Simulation summary

crystal & space group & system & functional & remark & result \\
\hline
amorphous multicomponent oxide with In, Ga and Zn cations in a mole ratio of 2:3:1 & - & O atom (bonded to 1 In and 2 Ga; 3.26 Å from the defect) at an O vacancy (charge +2; the missing O was bonded to 1 In and 2 Ga; nearest metals Ga at 2.3 Å, Ga at 2.4 Å, In at 2.6 Å, Zn at 2.8 Å and Ga at 3.1 Å) & r2SCAN meta-GGA & such values missed their lab check; a learned potential made the glass; includes a lasting rearrangement of the glass & NQCC C_Q for ¹⁷O 4.18 MHz; asymmetry η$_Q$ of the quadrupole coupling tensor 0.58 \\
WS$_2$ & P6$_3$/mmc, hexagonal & 2H polytype, in tension along [0001], other stresses relaxed & rev-vdW-DF2 & not checked against measurements & engineering tensile strain at peak stress 9.4 % \\
diamond (C) & - & substitutional molybdenum atom, charge -1, spin 1/2, about D2d symmetry, nucleus: C with 3 C at 1.50 Å and 1 Mo at 1.86 Å, 1.86 Å from the atom with the most spin, mean of 4 alike & HSE06 hybrid DFT & - & smallest-magnitude principal component of the carbon-13 HFC tensor -12.5 MHz; ¹³C hyperfine principal value A$_2$ (intermediate in magnitude) -14.2 MHz; principal ¹³C hyperfine coupling constant of largest magnitude -14.7 MHz; core-polarization contribution to the ¹³C isotropic hyperfine coupling constant 2.65 MHz \\
clean MgO(100) surface & - & one impact of a neutral 25 eV H atom, incident along the normal, aimed at a point 0.1 Å from the highest Mg atom, on a line that passes 0.10 Å from Mg at the top and 0.09 Å from O 2.1 Å below the top, slab at 0 K & r²SCAN molecular dynamics & not checked against measurements; the pseudopotentials make the closest collision's repulsion too high; one trajectory, not a mean & number of substrate bonds left broken 0.00 \\
reaction 21/2 ScSi(s) + Sc(Me-amd)Cp2(g) → 19/2 ScH2(s) + 2 ScN(s) + 21/2 SiC(s) + 7/2 C(s) & - & Me-amd: N,N'-dimethylacetamidinate & r²SCAN+rVV10//rev-vdW-DF2 & this method missed its lab check, putting depositions too far uphill & electronic energy of reaction -15.17 eV; Gibbs free energy of reaction at 200 °C and 1 bar partial pressure of each gas -14.30 eV; Gibbs free energy of reaction at 300 °C and 1 bar partial pressure of each gas -13.72 eV; Gibbs free energy of reaction at 400 °C and 1 bar partial pressure of each gas -13.15 eV \\
Nb & Im$\bar{3}$m, cubic & beryllium diffusion via vacancies, on Nb's site, paired with a vacancy of Nb & PBEsol on r²SCAN geometries & not checked against measurements & 3D migration barrier 0.95 eV; peak energy of the highest impurity–vacancy exchange step, measured from the most strongly bound impurity–vacancy pair 0.95 eV; solute–vacancy binding energy (positive = attractive) 0.41 eV \\
Si & Fd-3m & Se on Si's site at the perfect 60° dislocation, Burgers vector 1/2⟨110⟩, line along ⟨110⟩, glide plane (111), core structure: glide set, with a 5/7 ring and its core atoms paired along the line, one defect per 15.4 Å of line & r2SCAN meta-GGA & this method missed its lab check & dislocation binding energy for a Fermi level 0.21 eV above the valence band maximum, positive if attractive 1.12 eV; dislocation binding energy for a Fermi level 0.34 eV above the valence band maximum, positive if attractive 1.27 eV \\
second intermediate in the aqueous cleavage of the Si-N bond of Si(NHSiH3)(OH)2-NHSiH3 (a cluster model of silicon nitride) by two HF & - & 3 further explicit waters, etchant at 1 mol/L, its parts already together, associative path; at this point: adduct & B3LYP-D4/C-PCM & - & Si–N_LG distance (LG: leaving group) 1.977 angstrom; d(Si–F) of the new bond 1.717 angstrom; bond angle between the newly attached and departing groups 177 ° \\
gaseous V(O)H & - & name: hydridooxovanadium & binary-encounter-Bethe (BEB) theory on G0W0 levels//ωB97X-D3(BJ) & not checked against measurements & total electron impact ionisation cross-section at 70 eV 6.36 Å²; total electron impact ionisation cross-section at 100 eV 6.35 Å²; total electron impact ionisation cross-section at 200 eV 5.35 Å²; total electron impact ionisation cross-section at 500 eV 3.33 Å²; total electron impact ionisation cross-section at 1000 eV 2.07 Å² \\
monoclinic ZrO$_2$ & P2$_1$/c, monoclinic & fluorine–silicon defect pair (F$_{\mathrm{O}}$–Si$_{\mathrm{Zr}}$), charge -1, on the O site with 4 Zr at 2.15 to 2.27 Å & r2SCAN meta-GGA & such values missed their lab check, which had only other elements & initial-state chemical shift of the zirconium 3d binding energy for one atom 2.9 Å from the centre of the defect, referenced to the perfect lattice -0.03 eV; initial-state chemical shift of the zirconium 3d binding energy for one atom 3.0 Å from the centre of the defect, referenced to the perfect lattice -0.08 eV; initial-state chemical shift of the zirconium 3d binding energy for one atom 3.1 Å from the centre of the defect, referenced to the perfect lattice -0.13 eV; initial-state chemical shift of the Zr 3d binding energy with respect to the defect-free host, averaged over 2 atoms located 3.9 Å from the center of the defect -0.31 eV; initial-state chemical shift of the zirconium 3d binding energy for one atom 4.0 Å from the centre of the defect, referenced to the perfect lattice -0.13 eV; initial-state chemical shift of the zirconium 3d binding energy for one atom 4.1 Å from the centre of the defect, referenced to the perfect lattice -0.33 eV \\
amorphous multicomponent oxide with In, Ga and Zn cations in a mole ratio of 2:1:2 & - & O atom (bonded to 2 In, 1 Ga and 1 Zn at 1.90 to 2.19 Å), defect-free, quenched sample 6 & r²SCAN with semicore states & such values missed their lab check; a learned potential made the glass & NQCC C_Q for ¹⁷O -1.26 MHz \\
wurtzite ZnO & P63mc & P on O's site, net spin 1 μB at charge +4 and 0 μB at charge +3 & HISS & it has rearranged away from the named sites; one charge is never the lowest (negative U); the same atoms are lower as another defect; an unsure charge correction; such values missed their lab check & vertical PL energy, conduction band electron captured by the defect at q = +4 0.84 eV; E$_{opt}$ (vertical), electron photoionization to the conduction band from charge +3 3.35 eV; vertical emission energy for radiative hole capture at charge state +3 0.11 eV; optical ionization energy (vertical) for hole detrapping from charge +4 2.62 eV \\
ordered Hf$_{0.5}$Zr$_{0.5}$O$_2$ & Pc, monoclinic & magnesium–vacancy defect pair (Mg$_{\mathrm{Hf}}$–V$_{\mathrm{O}}$), polar orthorhombic phase, Hf and Zr in alternate (001) planes, charge +1, spin 1/2, on the O site with 2 Hf and 1 Zr at a mean 2.11 Å, about C1 symmetry, nucleus: O with 2 Hf at 2.15 to 2.22 Å and 2 Zr at 2.20 to 2.22 Å, 2.73 Å from the atom with the most spin & r²SCAN on HSE06 geometries & this charge is never the stable one & ¹⁷O quadrupole coupling constant -1.65 MHz; spin density integrated over the atom's Voronoi cell 0.020 electrons \\
S at the Σ9 symmetric tilt GB in fcc Ir with boundary plane (114) and tilt axis [1$\bar{1}$0] & - & interstitial, 0.8 solute atoms per nm² & PBEsol + SOC + Landauer transport & the same calculation in r2SCAN missed its lab check on pure metals' clean boundaries; a lower structure may exist; may not be converged & additional specific resistance due to the solute 0.026 fΩ m²; resistance–area product (RA) 0.610 fΩ m²; average probability of electron reflection 54.2 %; Landauer conductance per unit cross-sectional area 0.8893 ×10¹⁵ S/m² \\
gallium zinc oxide (amorphous, 1 Ga per 1 Zn) & - & Zn atom (neighbours O at 1.95, 1.99, 2.11 and 2.26 Å; nearest metal Ga at 3.04 Å; 3.37 Å from the defect) at an O vacancy (charge +2; the missing O was bonded to 2 Ga and 2 Zn; nearest metals Ga at 1.8 Å, Ga at 2.0 Å, Zn at 2.1 Å, Zn at 2.6 Å and Zn at 3.4 Å) & r²SCAN ΔSCF & not checked against measurements; a learned potential made the glass; without the cell's charged background, about 0.2 eV higher per unit of positive charge & Zn 2p core-level binding energy shift relative to the Zn average in the defect-free film 0.80 eV \\
gallium zinc oxide (amorphous, 1 Ga per 5 Zn) & - & O atom (bonded to 4 Zn; 3.72 Å from the defect) at an O vacancy holding one H (charge -1; as H on metal; the missing O was bonded to 1 Ga and 3 Zn; nearest metals Ga at 1.7 Å, Zn at 1.8 Å, Zn at 2.3 Å, Zn at 2.6 Å and Zn at 3.1 Å) & r2SCAN meta-GGA & such values missed their lab check; a learned potential made the glass; it may ionize in a larger cell; metals trap two of the electrons, and in HSE06 such forms are almost never as stable as charge +1 & NQCC C_Q for ¹⁷O 3.60 MHz; asymmetry η$_Q$ of the quadrupole coupling tensor 0.44 \\
Co on W's site beside an adatom of H in free-standing monolayer 2H-WSe2 & - & - & rev-vdW-DF2 & such values missed their lab check & double acceptor level (−1/−2) above E$_v$ 1.96 eV; double acceptor level (−1/−2) below E$_c$ -0.36 eV; CTL (-1/-2) w.r.t. vacuum -3.36 eV \\
indium zinc oxide (amorphous, 2 In per 1 Zn) & - & O atom (neighbours Zn at 1.96 Å (which has 5 O), In at 2.12 Å (6 O), In at 2.17 Å (6 O), In at 2.42 Å (6 O)), defect-free, quenched sample 8 & LAK ΔSCF on r²SCAN geometries & not checked against measurements; a learned potential made the glass & O 1s core-level binding energy shift relative to the O average in the defect-free film -0.49 eV \\
NbSi$_2$ & P6$_2$22, hexagonal & freestanding (10$\bar{1}$1) thin film (t = 0.43 nm), 11 atomic layers, both faces Si-terminated and cut 0.67 Å above the next Si layer & PBEsol on rescaled r²SCAN geometries & not checked against measurements; the relaxation wasn't fully converged & per-atom excess energy E$_{exc}$ vs. bulk (0 K, extra atoms vs. diamond Si) 0.888 eV/atom; 0 K surface excess energy per nominal area with a diamond-cubic silicon reservoir for off-stoichiometric atoms 2.11 J m⁻² \\
HF$_2$⁻-mediated Si–N bond breaking in the Si(NH$_2$)$_2$F-NHSiH$_3$ cluster model of silicon nitride in water & - & 6 further explicit waters, etchant at 1 mol/L, associative path & LC-ωPBE-D3(BJ)/SMD//B3LYP-D4 & this method missed its lab check; the change with temperature is unreliable; probably overstates the barrier, as another protonated group would leave first; another path, with a much lower barrier, may be taken instead; ωB97M-V's Si-N barriers are far below those from measured etch rates & base-10 logarithm of the per-bond Eyring rate in s⁻¹ at 80 °C and an etchant concentration of 1 mol L⁻¹ 4.5 \\
monoclinic Ga$_2$O$_3$ & - & rhodium-on-gallium substitution, charge +1, spin 1/2, on the Ga site with 6 O at a mean 2.00 Å, about Cs symmetry, nucleus: Ga with 6 O at 1.92 to 2.10 Å, 3.08 Å from the atom with the most spin, mean of 2 alike & HSE06 hybrid DFT & - & ⁶⁹Ga nuclear quadrupole coupling eQV_zz/h 12.5 MHz; asymmetry of the EFG tensor 0.09; spin density integrated over the atom's Voronoi cell -0.001 electrons \\
alpha-Al2O3 & R-3c & Hf on Al's site next to a vacancy of Al, charge -3, spin 1/2, about C1 symmetry, nucleus: Al with 6 O at 1.83 to 1.99 Å, 2.92 Å from the atom with the most spin & HSE06 hybrid DFT & the isotropic part lacks core polarization & a$_{iso}$(²⁷Al) 18.4 MHz; ²⁷Al anisotropic hyperfine constant b (A∥ = a + 2b) 0.55 MHz \\
In2O3 (Ia-3) with Te on 3.12% of the In sites (9.5×10²⁰ cm⁻³) & - & periodic array of neutral dopants, site beside 6 O, at the undoped r2SCAN lattice, site symmetry 3, no spin-orbit coupling & HSE06 on r²SCAN geometries & this method missed its lab check; another form is close in energy, and other methods may prefer it & computed change in the gap between the host-like VBM and CBM on doping 0.285 eV \\
hexagonal GaN & - & arsenic–beryllium defect pair (As$_{\mathrm{N}}$–Be$_{\mathrm{Ga}}$), charge 0, spin 1/2, about Cs symmetry, nucleus: As with 1 Be at 2.28 Å and 3 Ga at 2.29 to 2.30 Å, part of the defect and with the most spin & HSE06 hybrid DFT & the isotropic part lacks core polarization; in a test radical the isotropic part was over 25% off the all-electron value & A$_{iso}$(⁷⁵As) 203 MHz; b(⁷⁵As) (anisotropic hf term, A∥ = a + 2b) 197 MHz \\
gallium zinc oxide (amorphous, 5 Ga per 1 Zn) & - & O atom (neighbours Ga at 1.83 Å (which has 5 O), Ga at 1.86 Å (4 O), Ga at 1.92 Å (4 O); 2.37 Å from the defect) at an O vacancy holding one H (charge -1; as H on metal; the missing O was bonded to 2 Ga and 1 Zn; nearest metals Ga at 1.4 Å, Ga at 1.8 Å, Zn at 2.8 Å, Ga at 3.2 Å and Ga at 3.3 Å) & r²SCAN ΔSCF & not checked against measurements; a learned potential made the glass; metals trap two of the electrons; without the cell's charged background, about 0.2 eV higher per unit of positive charge & O 1s core-level binding energy shift relative to the O average in the defect-free film -0.21 eV \\
diamond-cubic Ge & - & nitrogen-vacancy complex (N$_{\mathrm{Ge}}$–V$_{\mathrm{Ge}}$), at the measured lattice, charge 0, spin 1/2, about Cs symmetry, nucleus: Ge with 4 Ge at 2.45 to 2.46 Å, 4.13 Å from the atom with the most spin & r²SCAN on HSE06 geometries & probably depends on the cell's size; sensitive to the k-mesh & spin density integrated over the atom's Voronoi cell 0.035 electrons \\
capacitor stack at 0 V (film: wurtzite Al$_{0.67}$Sc$_{0.33}$N (0001), both electrodes: Ru (0001)) & - & 8 cation planes thick, ordered alloy with zigzag chains of the rarer cation, hcp Ru strained to fit the film, abrupt single-domain model, with 1/3 N added for each outermost cation at its top interface, polarized away from the top interface, at the interface that the polarization points toward & r²SCAN+rVV10 & not checked against measurements & areal number density of film Al to electrode Ru contacts 15.7 per nm²; shortest contact distance between film Al and electrode Ru atoms 2.61 angstrom; mean interfacial bond length between film Al and electrode Ru 2.87 angstrom; areal number density of film Sc to electrode Ru contacts 14.5 per nm²; shortest contact distance between film Sc and electrode Ru atoms 2.76 angstrom; mean interfacial bond length between film Sc and electrode Ru 3.25 angstrom \\
indium gallium oxide (amorphous, 1 In per 5 Ga) & - & O atom (bonded to 2 In and 1 Ga at 1.93 to 2.25 Å), defect-free, quenched sample 3 & r²SCAN with semicore states & such values missed their lab check; a learned potential made the glass & NQCC C_Q for ¹⁷O -2.57 MHz \\
vacant O site in amorphous In–Ga oxide (In:Ga = 3:1) & - & - & r2SCAN meta-GGA & a learned potential made the glass; not checked against measurements; the RPA puts such levels lower in energy; some of its traps are shallow in r2SCAN, and may ionise in a larger cell & standard deviation over samples of the +2/0 occupancy level, each charge at its most stable site 0.10 eV \\
reaction of adsorbed NH$_3$ with adsorbed Cl to form adsorbed NH$_2$ and adsorbed HCl on the Al-terminated (10$\bar{1}$1) facet of Ni$_2$Al$_3$ & - & - & harmonic transition-state theory on RPBE//rev-vdW-DF2 & - & lg(k$_{rev}$/s⁻¹) at 300 °C, site-normalised, unit coverages 8.2 \\
SnO$_2$ in the amorphous state & - & reaction Sn-O + NH3 → Sn-NH2 + H-O of one molecule with one Sn-O bond, at one 2.12 Å bond picked as typical, with the attacked Sn bonded to 6 O, and the leaving O to 4 Sn at angles of 95°, 100° and 117° to the bond & transition-state theory on r²SCAN+rVV10 & not checked against measurements; a learned potential made the glass; other bonds change too; may be several orders of magnitude too high; the search is unsure in glasses with a metal; includes the molecule's move from another atom, where it may react more easily; no tunnelling or back reaction & log10 of the rate constant in s⁻¹ from the pre-reaction complex at 25 °C -0.8 \\
a 2-atom Nb cluster on bare AlN(10-10) & - & lowest form found, unreacted with the surface & HSE06+D3(BJ)//r²SCAN+rVV10 & the same calculation in r2SCAN+rVV10 missed its lab check & island binding energy per atom with respect to well-separated adatoms (> 0 if bound) 0.63 eV; energy required to detach a single atom from the cluster onto the bare surface as an isolated adatom 1.26 eV; E$_{bind}$ per atom, free-atom reference (positive = stable) 4.46 eV \\